First-principles data

Compound, Space group, System, Method, Remark, Result
Cd4ZnTe5, No. 44, -, bond-order (force field), -, atomic volume 32.6 A^3/atom
Ga7P6As, No. 8, "substitutional aluminum impurity at the gallium site (site 2 of 4), 1 out of 14", GGA-PBE, doubtful, substitution energy E_sub -0.40 eV
BiSb3SeTe5, No. 8, -, PBE+D3(BJ), -, lattice parameter a 7.376 Å; length of lattice vector b 4.258 Å; c-axis lattice parameter 19.93 Å
ScGeBi3Te7, No. 156, "neutral bismuth vacancy (site 2 of 3), 36-atom simulation cell", rev-vdW-DF2, "doubtful: the moment doesn't fit the electron count, so bands are partly filled on this k-mesh", net μ_spin per cell 0.585 μ_B; maximum local spin moment 0.052 μ_B
LiFe6Ge4, R-3m, "(0001) surface, 6.4 Å film", GGA-PBE, -, work function φ 4.90 eV
TlSe-type TlInS2, I4/mcm, "(100) surface, 7.7 Å film", r2SCAN+rVV10, -, ionization potential 6.29 eV
FeB-type TiSi, -, -, optB86b-vdW, -, D(E) averaged from about 0.4 eV below to about 0.4 eV above E_F 0.419 states/eV per atom
SnCuO2, No. 99, -, PBEsol+D3(BJ), -, D(E) averaged from about 0.2 eV below to about 0.2 eV above E_F 0.434 states/eV per atom; mean magnitude of the group velocity on the Fermi surface 3.400 10⁵ m/s